{"formula": "Mn2Au3Si", "sg": "P4/nmm", "xc": "r2SCAN", "mass per unit volume [g cm⁻³]": 12.44, "formation energy with respect to competing phases [meV/atom]": 190, "cohesive energy (E_coh) [eV atom⁻¹]": 3.66, "electronic DOS g(E_F) [per eV per atom]": 0.30}